Calculated properties

Crystal; System; Functional; Remark; Result
gaseous TaI2; name: tantalum diiodide; G0W0@ωB97X-D3(BJ)//ωB97X-D3(BJ); "not checked against measurements; a ground state's spin is unsure"; electron binding energy of occupied level 7, numbered downward from the highest with degenerate levels taken together 21.0 eV
gaseous GeF4(PMe3); name: tetrafluoro(trimethylphosphine)germanium; G0W0@ωB97X-D3(BJ)//ωB97X-D3(BJ); -; "electron binding energy of occupied level 7, numbered downward from the highest with degenerate levels taken together 15.5 eV; electron binding energy of occupied level 8, numbered downward from the highest with degenerate levels taken together 15.6 eV; electron binding energy of occupied level 9, numbered downward from the highest with degenerate levels taken together 16.2 eV; electron binding energy of occupied level 10, numbered downward from the highest with degenerate levels taken together 16.2 eV; electron binding energy of occupied level 11, numbered downward from the highest with degenerate levels taken together 16.8 eV; electron binding energy of occupied level 12, numbered downward from the highest with degenerate levels taken together 18.6 eV"
gaseous GeFBr3; name: tribromofluorogermane; G0W0@ωB97X-D3(BJ)//ωB97X-D3(BJ); -; "electron binding energy of occupied level 7, numbered downward from the highest with degenerate levels taken together 15.7 eV; electron binding energy of occupied level 8, numbered downward from the highest with degenerate levels taken together 18.8 eV"
gaseous MoOI2; name: diiodooxomolybdenum; G0W0@ωB97X-D3(BJ)//ωB97X-D3(BJ); not checked against measurements; "electron binding energy of occupied level 7, numbered downward from the highest with degenerate levels taken together 11.0 eV; electron binding energy of occupied level 8, numbered downward from the highest with degenerate levels taken together 11.5 eV; electron binding energy of occupied level 9, numbered downward from the highest with degenerate levels taken together 11.9 eV; electron binding energy of occupied level 10, numbered downward from the highest with degenerate levels taken together 12.2 eV; electron binding energy of occupied level 11, numbered downward from the highest with degenerate levels taken together 14.4 eV; electron binding energy of occupied level 12, numbered downward from the highest with degenerate levels taken together 14.5 eV"
gaseous AuMe(CO); name: carbonyl(methyl)gold; G0W0@ωB97X-D3(BJ)//ωB97X-D3(BJ); not checked against measurements; "electron binding energy of occupied level 7, numbered downward from the highest with degenerate levels taken together 21.4 eV; electron binding energy of occupied level 8, numbered downward from the highest with degenerate levels taken together 36.6 eV"
gaseous SnH2(NMe2); name: (dimethylamido)dihydridotin; G0W0@ωB97X-D3(BJ)//ωB97X-D3(BJ); not checked against measurements; "electron binding energy of occupied level 7, numbered downward from the highest with degenerate levels taken together 11.6 eV; electron binding energy of occupied level 8, numbered downward from the highest with degenerate levels taken together 13.2 eV; electron binding energy of occupied level 9, numbered downward from the highest with degenerate levels taken together 14.0 eV; electron binding energy of occupied level 10, numbered downward from the highest with degenerate levels taken together 14.7 eV; electron binding energy of occupied level 11, numbered downward from the highest with degenerate levels taken together 15.0 eV; electron binding energy of occupied level 12, numbered downward from the highest with degenerate levels taken together 15.2 eV"
gaseous GeFI2; name: fluorodiiodogermyl radical; G0W0@ωB97X-D3(BJ)//ωB97X-D3(BJ); not checked against measurements; "electron binding energy of occupied level 7, numbered downward from the highest with degenerate levels taken together 11.6 eV; electron binding energy of occupied level 8, numbered downward from the highest with degenerate levels taken together 12.1 eV; electron binding energy of occupied level 9, numbered downward from the highest with degenerate levels taken together 14.1 eV; electron binding energy of occupied level 10, numbered downward from the highest with degenerate levels taken together 14.7 eV; electron binding energy of occupied level 11, numbered downward from the highest with degenerate levels taken together 15.0 eV; electron binding energy of occupied level 12, numbered downward from the highest with degenerate levels taken together 17.6 eV"
gaseous MoEtCl4; name: tetrachloro(ethyl)molybdenum; G0W0@ωB97X-D3(BJ)//ωB97X-D3(BJ); not checked against measurements; "electron binding energy of occupied level 7, numbered downward from the highest with degenerate levels taken together 12.0 eV; electron binding energy of occupied level 8, numbered downward from the highest with degenerate levels taken together 12.2 eV; electron binding energy of occupied level 9, numbered downward from the highest with degenerate levels taken together 12.9 eV; electron binding energy of occupied level 10, numbered downward from the highest with degenerate levels taken together 13.1 eV; electron binding energy of occupied level 11, numbered downward from the highest with degenerate levels taken together 13.4 eV; electron binding energy of occupied level 12, numbered downward from the highest with degenerate levels taken together 13.8 eV"
gaseous SnCl2(OH); name: dichloro(hydroxo)tin; G0W0@ωB97X-D3(BJ)//ωB97X-D3(BJ); not checked against measurements; "electron binding energy of occupied level 7, numbered downward from the highest with degenerate levels taken together 12.7 eV; electron binding energy of occupied level 8, numbered downward from the highest with degenerate levels taken together 13.0 eV; electron binding energy of occupied level 9, numbered downward from the highest with degenerate levels taken together 13.3 eV; electron binding energy of occupied level 10, numbered downward from the highest with degenerate levels taken together 13.4 eV; electron binding energy of occupied level 11, numbered downward from the highest with degenerate levels taken together 13.8 eV; electron binding energy of occupied level 12, numbered downward from the highest with degenerate levels taken together 15.4 eV"
gaseous SiEt(OMe); name: ethyl(methoxo)silicon; G0W0@ωB97X-D3(BJ)//ωB97X-D3(BJ); -; "electron binding energy of occupied level 7, numbered downward from the highest with degenerate levels taken together 14.3 eV; electron binding energy of occupied level 8, numbered downward from the highest with degenerate levels taken together 15.1 eV; electron binding energy of occupied level 9, numbered downward from the highest with degenerate levels taken together 15.8 eV; electron binding energy of occupied level 10, numbered downward from the highest with degenerate levels taken together 17.3 eV"
gaseous Ge(NMe2)2; name: bis(dimethylamido)germanium; G0W0@ωB97X-D3(BJ)//ωB97X-D3(BJ); -; "electron binding energy of occupied level 7, numbered downward from the highest with degenerate levels taken together 14.7 eV; electron binding energy of occupied level 8, numbered downward from the highest with degenerate levels taken together 15.2 eV; electron binding energy of occupied level 9, numbered downward from the highest with degenerate levels taken together 15.4 eV; electron binding energy of occupied level 10, numbered downward from the highest with degenerate levels taken together 15.7 eV; electron binding energy of occupied level 11, numbered downward from the highest with degenerate levels taken together 17.1 eV; electron binding energy of occupied level 12, numbered downward from the highest with degenerate levels taken together 19.9 eV"
gaseous B(OEt); name: ethoxoboron; G0W0@ωB97X-D3(BJ)//ωB97X-D3(BJ); -; "electron binding energy of occupied level 7, numbered downward from the highest with degenerate levels taken together 17.5 eV; electron binding energy of occupied level 8, numbered downward from the highest with degenerate levels taken together 18.6 eV"
gaseous TiF2Cl2; name: dichlorodifluorotitanium; G0W0@ωB97X-D3(BJ)//ωB97X-D3(BJ); not checked against measurements; "electron binding energy of occupied level 7, numbered downward from the highest with degenerate levels taken together 15.6 eV; electron binding energy of occupied level 8, numbered downward from the highest with degenerate levels taken together 16.2 eV; electron binding energy of occupied level 9, numbered downward from the highest with degenerate levels taken together 16.8 eV; electron binding energy of occupied level 10, numbered downward from the highest with degenerate levels taken together 25.1 eV; electron binding energy of occupied level 11, numbered downward from the highest with degenerate levels taken together 36.6 eV"
gaseous Cu(nacnac)(CNMe); name: (N,N'-dimethyl-2,4-pentanediiminato)(methyl isocyanide)copper; G0W0@ωB97X-D3(BJ)//ωB97X-D3(BJ); not checked against measurements; "electron binding energy of occupied level 7, numbered downward from the highest with degenerate levels taken together 9.5 eV; electron binding energy of occupied level 8, numbered downward from the highest with degenerate levels taken together 10.0 eV; electron binding energy of occupied level 9, numbered downward from the highest with degenerate levels taken together 10.5 eV; electron binding energy of occupied level 10, numbered downward from the highest with degenerate levels taken together 10.8 eV; electron binding energy of occupied level 11, numbered downward from the highest with degenerate levels taken together 12.1 eV; electron binding energy of occupied level 12, numbered downward from the highest with degenerate levels taken together 12.1 eV"
gaseous TaCl4(acac); name: (acetylacetonato)tetrachlorotantalum; G0W0@ωB97X-D3(BJ)//ωB97X-D3(BJ); not checked against measurements; "electron binding energy of occupied level 7, numbered downward from the highest with degenerate levels taken together 12.0 eV; electron binding energy of occupied level 8, numbered downward from the highest with degenerate levels taken together 12.4 eV; electron binding energy of occupied level 9, numbered downward from the highest with degenerate levels taken together 12.6 eV; electron binding energy of occupied level 10, numbered downward from the highest with degenerate levels taken together 12.9 eV; electron binding energy of occupied level 11, numbered downward from the highest with degenerate levels taken together 13.2 eV; electron binding energy of occupied level 12, numbered downward from the highest with degenerate levels taken together 13.3 eV"
gaseous RuCp(CO)2; name: dicarbonyl(cyclopentadienyl)ruthenium; G0W0@ωB97X-D3(BJ)//ωB97X-D3(BJ); not checked against measurements; "electron binding energy of occupied level 7, numbered downward from the highest with degenerate levels taken together 9.9 eV; electron binding energy of occupied level 8, numbered downward from the highest with degenerate levels taken together 10.1 eV; electron binding energy of occupied level 9, numbered downward from the highest with degenerate levels taken together 10.7 eV; electron binding energy of occupied level 10, numbered downward from the highest with degenerate levels taken together 13.3 eV; electron binding energy of occupied level 11, numbered downward from the highest with degenerate levels taken together 13.6 eV; electron binding energy of occupied level 12, numbered downward from the highest with degenerate levels taken together 14.1 eV"
gaseous SiMe(SiH3); name: methyl(silyl)silicon; G0W0@ωB97X-D3(BJ)//ωB97X-D3(BJ); not checked against measurements; electron binding energy of occupied level 7, numbered downward from the highest with degenerate levels taken together 22.8 eV
gaseous HCOOMe; name: methyl formate; G0W0@ωB97X-D3(BJ)//ωB97X-D3(BJ); -; "electron binding energy of occupied level 7, numbered downward from the highest with degenerate levels taken together 16.9 eV; electron binding energy of occupied level 8, numbered downward from the highest with degenerate levels taken together 18.4 eV"
gaseous PH2(NEtMe); name: (ethylmethylamino)phosphine; G0W0@ωB97X-D3(BJ)//ωB97X-D3(BJ); -; "electron binding energy of occupied level 7, numbered downward from the highest with degenerate levels taken together 14.2 eV; electron binding energy of occupied level 8, numbered downward from the highest with degenerate levels taken together 14.6 eV; electron binding energy of occupied level 9, numbered downward from the highest with degenerate levels taken together 15.2 eV; electron binding energy of occupied level 10, numbered downward from the highest with degenerate levels taken together 16.2 eV; electron binding energy of occupied level 11, numbered downward from the highest with degenerate levels taken together 18.8 eV"
gaseous ReI4; name: rhenium tetraiodide; G0W0@ωB97X-D3(BJ)//ωB97X-D3(BJ); not checked against measurements; "electron binding energy of occupied level 7, numbered downward from the highest with degenerate levels taken together 10.6 eV; electron binding energy of occupied level 8, numbered downward from the highest with degenerate levels taken together 10.7 eV; electron binding energy of occupied level 9, numbered downward from the highest with degenerate levels taken together 10.8 eV; electron binding energy of occupied level 10, numbered downward from the highest with degenerate levels taken together 11.2 eV; electron binding energy of occupied level 11, numbered downward from the highest with degenerate levels taken together 11.2 eV; electron binding energy of occupied level 12, numbered downward from the highest with degenerate levels taken together 11.3 eV"
gaseous LaH(OEt)2; name: diethoxohydridolanthanum; G0W0@ωB97X-D3(BJ)//ωB97X-D3(BJ); not checked against measurements; "electron binding energy of occupied level 7, numbered downward from the highest with degenerate levels taken together 14.8 eV; electron binding energy of occupied level 8, numbered downward from the highest with degenerate levels taken together 15.1 eV; electron binding energy of occupied level 9, numbered downward from the highest with degenerate levels taken together 15.6 eV; electron binding energy of occupied level 10, numbered downward from the highest with degenerate levels taken together 19.6 eV; electron binding energy of occupied level 11, numbered downward from the highest with degenerate levels taken together 23.2 eV; electron binding energy of occupied level 12, numbered downward from the highest with degenerate levels taken together 25.3 eV"
gaseous SO2; name: sulfur dioxide; G0W0@ωB97X-D3(BJ)//ωB97X-D3(BJ); not checked against measurements; "electron binding energy of occupied level 7, numbered downward from the highest with degenerate levels taken together 20.9 eV; electron binding energy of occupied level 8, numbered downward from the highest with degenerate levels taken together 32.4 eV; electron binding energy of occupied level 9, numbered downward from the highest with degenerate levels taken together 35.1 eV"
gaseous BF2(NH2); name: aminodifluoroborane; G0W0@ωB97X-D3(BJ)//ωB97X-D3(BJ); -; "electron binding energy of occupied level 7, numbered downward from the highest with degenerate levels taken together 19.0 eV; electron binding energy of occupied level 8, numbered downward from the highest with degenerate levels taken together 19.9 eV"
gaseous MoF4; name: molybdenum tetrafluoride; G0W0@ωB97X-D3(BJ)//ωB97X-D3(BJ); not checked against measurements; "electron binding energy of occupied level 7, numbered downward from the highest with degenerate levels taken together 17.2 eV; electron binding energy of occupied level 8, numbered downward from the highest with degenerate levels taken together 17.2 eV; electron binding energy of occupied level 9, numbered downward from the highest with degenerate levels taken together 36.5 eV; electron binding energy of occupied level 10, numbered downward from the highest with degenerate levels taken together 37.6 eV"